Simulation summary

[r2SCAN] amorphous InGaZnO4 generated with a cooling rate of 3 K/ps, In atom (neighbours O at 2.13, 2.16, 2.16, 2.17, 2.25 and 2.27 Å; nearest metal Zn at 3.00 Å; 2.47 Å from the defect) at interstitial H (charge +1; as a hydroxyl; nearest metals Zn at 2.3 Å, Ga at 2.4 Å, In at 2.5 Å, In at 2.8 Å and Zn at 3.0 Å) (remark: not checked against measurements; a learned potential made the glass; includes a lasting rearrangement of the glass; without the cell's charged background, about 0.2 eV higher per unit of positive charge; with the core hole its sign may differ): initial-state ΔBE(In 1s) vs. the In mean in the defect-free film = -0.17 eV, initial-state In 1s core-level binding energy shift relative to the same atom in the defect-free structure = 0.17 eV